- reaction IrF6* → IrF5* + F* on Si-terminated IrSi(011) (axes b < a < c) precovered with 3.8 N(CH3)2 per nm², 1.57 nm² cell: optB88-vdW//rev-vdW-DF2 (remark: the same calculation in rev-vdW-DF2 missed its lab check on clean surfaces' barriers; the layer rearranges into a higher form than its reference, and a lower one may exist; the clean surface's value is doubtful) energy of the transition state less that on the clean surface, both relative to the gas -0.29 eV
- In-Ga-Zn oxide (amorphous, 3:1:1 metal atomic ratio), In atom (bonded to 5 O; to 4 O without the defect; 3.85 Å from the defect) at interstitial H (charge -1; as a hydroxyl; nearest metals Ga at 2.5 Å, In at 2.6 Å, In at 2.6 Å, Ga at 2.6 Å and In at 3.1 Å): r2SCAN (remark: such values missed their lab check, which had only other elements; a learned potential made the glass; metals trap two of the electrons, and in HSE06 such forms are almost never as stable as charge +1) quadrupole coupling C_Q of ¹¹⁵In -129 MHz, field-gradient asymmetry η 0.29
- reaction Si3H8* → SiH3SiH2* + SiH3* on Si-terminated PtSi(011) (axes b < a < c) precovered with 3.8 CH2CHCH2 per nm², 1.58 nm² cell: rev-vdW-DF2 (remark: not checked against measurements) reaction energy (each species adsorbed separately) -0.77 eV
- gaseous RhO(Me-amd)(CO)2, Me-amd: N,N'-dimethylacetamidinate: ωB97M-V//ωB97X-D3(BJ) (remark: a species has a lower, rearranged form) energy of the triplet relative to the singlet 4.7 kJ/mol
- monoclinic hafnium dioxide, Nb–Y defect pair (Nb_Hf–Y_Hf), in its lowest form at each charge: HSE06 (remark: not checked against measurements) change in formation energy at a hydrostatic volume change of -1.5% (charge 0) 54 meV, change in formation energy at a hydrostatic volume change of +1.5% (charge 0) -63 meV, change in formation energy at -2% biaxial strain in the (001) plane (charge 0) 75 meV, change in formation energy at +2% biaxial strain in the (001) plane (charge 0) -105 meV, change in formation energy at -1% strain under uniaxial stress along [100] (charge 0) 14 meV, change in formation energy at +1% strain under uniaxial stress along [100] (charge 0) -18 meV
- β-Si3N4(0001) functionalized with 6.0 NH2 and 6.0 NH per square nanometer, reaction N-H* + TiBr4 → N-TiBr3* + HBr (first ligand exchange), 1.50 nm² cell: transition-state theory on RPBE//r2SCAN+rVV10 (remark: r2SCAN+rVV10 missed its lab check on barriers; a lower path may exist) log10 of the rate of crossing the barrier in s⁻¹ (from the gas at 1 Torr, per free site, 100 °C) -18.3, log10 of the rate of crossing the barrier in s⁻¹ (from the gas at 1 Torr, per free site, 200 °C) -14.5, log10 of the rate of crossing the barrier in s⁻¹ (from the gas at 1 Torr, per free site, 300 °C) -12.0, log10 of the rate of crossing the barrier in s⁻¹ (from the gas at 1 Torr, per free site, 400 °C) -10.2
- intermediate in the aqueous cleavage of the Si-O bond of Si(OSiH3)3-OSiH3 (a cluster model of SiO2) by OH⁻ with N(CH3)4⁺, 3 further explicit waters, etchant at 1 mol/L, its parts already together, associative path; at this point: adduct: ωB97M-V/SMD//B3LYP-D4 Si-O Wiberg bond order (bond to the leaving group) 0.53, intrinsic atomic orbital charge on the central Si 1.83 e, intrinsic atomic orbital charge on the leaving O -1.00 e
- amorphous In2O3, reaction In-O + NH3 → In-NH2 + H-O of one molecule with one In-O bond, at one 2.15 Å bond picked as typical, with the attacked In bonded to 5 O, and the leaving O to 4 In at angles of 99°, 102° and 107° to the bond: r2SCAN+rVV10 (remark: a learned potential made the glass; other bonds change too; the attacked bond doesn't fully break) zero-point correction to the reaction energy (from the free gas and the empty glass) 0.11 eV
- rutile tin(IV) oxide (#136), Sb–Zn defect pair (Sb_Sn–Zn_Sn), charge +1, spin 1, about C1 symmetry, nucleus: O with 2 Sn at 2.14 to 2.16 Å and 1 Zn at 2.29 Å, with the most spin: DD-PBE0 on HSE06 geometries isotropic ¹⁷O hyperfine coupling a -25.0 MHz, axial ¹⁷O hyperfine coupling b (A∥ = a + 2b) -67.1 MHz, quadrupole coupling eQVzz/h of ¹⁷O -14.2 MHz, net spin on the atom (in its Voronoi cell) 0.926 electrons
- low quartz (silicon(IV) oxide), P–H defect pair (P_Si–H_i), net spin 1 μB at charge +1 and 0 μB at charge 0, in a metastable form at charge +1: HSE06 (remark: one charge is never the lowest (negative U); the carrier changes its orbital on the way; one vibration describes it poorly; from an extrapolated curve; such barriers missed their lab check, and real ones can be far lower) classical capture barrier from the configuration-coordinate curves (hole capture at charge 0) 0.01 eV
- a Si vacancy near the interface of HfO2/SiO2 on Si0.75Ge0.25(001) strained to Si, 1.6 Å into the Si0.75Ge0.25 from interface 4, the lower (001) face of Si0.75Ge0.25 against SiO2, at a site bonded to 4 Si, Fermi level at the VBM of Si0.75Ge0.25, against Si: HSE06 (remark: one site in one model; the defect moves or rebonds away from this site; includes a wider rearrangement of the stack; not checked against measurements) formation energy (charge +1) 2.88 eV
- the reaction Al(CH3)Cl* → Al(CH3)* + Cl* on Al-terminated NiAl(100): harmonic transition-state theory on rev-vdW-DF2 (remark: this method missed its lab check on barriers) log10 of the forward rate constant in s⁻¹ (200 °C) 11.9, log10 of the forward rate constant in s⁻¹ (300 °C) 12.1, log10 of the forward rate constant in s⁻¹ (400 °C) 12.3, log10 of the backward rate constant in s⁻¹ (300 °C, per site at unit coverages) 7.0